Computed values

According to r2SCAN+D3(BJ), Te2P2S [No. 166] has a formation energy of 0.12 eV atom⁻¹. According to DFT-PBEsol, CuPt2NiAl4 [Cmmm] has a formation energy of -0.70 eV atom⁻¹. At the SevenNet-l3i5 (machine-learned potential) level, ZnMg3O4 [No. 123] shows a formation energy of -2.35 eV atom⁻¹. At the DFT-r2SCAN level, MgPt2Zn2Ga2 [R-3m] shows a formation energy of -0.58 eV atom⁻¹. According to DFT (LDA), Ti4BN3 [No. 221] has a formation energy of -1.76 eV atom⁻¹. According to DFT-r2SCAN, AlZn2Ru4Ge [No. 123] has a formation energy of -0.23 eV atom⁻¹. At the RPA@r2SCAN level, CdAs2 [No. 98] shows a formation energy of -0.11 eV atom⁻¹. When it is measured, the formation enthalpy is -17.6 kJ/mol (298.15 K). At the optB88-vdW level, BaZnSn [P63/mmc] shows a formation energy of -0.61 eV atom⁻¹. At the DFT-r2SCAN level, InAl3O4 [No. 38] shows a formation energy of -2.31 eV atom⁻¹. According to PET-OMat-S (machine-learned potential), Fe4AsP [No. 74] (remark: not the ground state) has a formation energy of -0.21 eV atom⁻¹. At the rev-vdW-DF2 level, BaCdGaGe2 [I-4m2] (remark: doubtful: it includes the strain energy of another functional's geometry) shows a formation energy of -0.35 eV atom⁻¹. According to revTPSS, Ag2GeSiSe4 [No. 42] (remark: doubtful: it includes the strain energy of another functional's geometry) has a formation energy of -0.17 eV atom⁻¹. At the DFT-r2SCAN level, ZnYAs [No. 187] shows a formation energy of -0.86 eV atom⁻¹. At the DFT-PBEsol level, FePtIrTi [No. 47] shows a formation energy of -0.63 eV atom⁻¹. According to revTPSS, RhNaTe2 [No. 160] has a formation energy of -0.56 eV atom⁻¹. According to RPA@r2SCAN, ZnHfSc2 [No. 123] has a formation energy of -0.16 eV atom⁻¹.